First-principles data

Calculations on neutral V$_{Zn}$ (site 1 of 3) in rhombohedral Zn$_{5}$MgO$_{6}$ in R3 (24 atoms per supercell) with PW91 yield a net μ$_{spin}$ per cell of 1.953 μB and a maximum local spin moment of 0.357 μB. With PBE+D3(BJ), we obtain for orthorhombic CsI$_{3}$ in Pnma (remark: doubtful: it includes the strain energy of another functional's geometry) a formation energy from the elements of -1.17 eV per atom. Measurements on it find a formation enthalpy of -0.935 eV/atom (orthorhombic). Calculations on neutral Se$_{Te}$ in rhombohedral ZnCdSeTe in R3m (supercell size: 28 atoms, reference: pure elements) with GGA-PBEsol yield a formation energy E$_{f}$ of -0.37 eV. Calculations on hexagonal Pt$_{2}$Pd$_{3}$La in P6/mmm with PET-OMat-S (machine-learned potential) yield an elastic tensor component C$_{44}$ of 53.81 GPa, a highest Gamma-point phonon wavenumber of the calculated cell of 250.7 cm⁻¹, an excess enthalpy over a mechanical mixture of P6/mmm LaPd$_{5}$ and P6/mmm LaPt$_{5}$ of 26.52 meV per atom, a Hill-averaged Poisson ratio of 0.344, a longitudinal acoustic velocity (polycrystalline average) of 4.053 km/s and an aggregate shear-wave velocity V$_{S}$ of 1.976 km/s. With PET-MAD-S 1.6+D3(BJ) (machine-learned potential), we obtain for BaSr3F8 in Pm-3m a V/N of 16.9 Å^3/atom. With PET-OMat-S (machine-learned potential), we obtain for orthorhombic Ta$_{2}$HfGe$_{2}$Si$_{4}$ in C222 a lowest Γ-point phonon frequency excluding acoustic modes (imaginary reported as negative) of 87.50 cm⁻¹. Calculations on neutral V$_{Al}$ (4-fold site) in monoclinic Al$_{2}$GaInO$_{6}$ in Cm (30 atoms per supercell) with r²SCAN+D3(BJ) yield a net μ$_{spin}$ per cell of 3 μB and a maximum local spin moment of 0.552 μB. With GGA-PBE, we obtain for trigonal ordered Sn$_{0.5}$Ge$_{0.25}$Si$_{0.25}$ in P3m1 an a-axis length of 4.283 Å, a unit-cell parameter c of 7.245 Å, a density of 4.879 g/cc, an average nearest-neighbour interatomic distance of 2.611 Å and a d$_{min}$ (non-H atoms only) of 2.567 Å.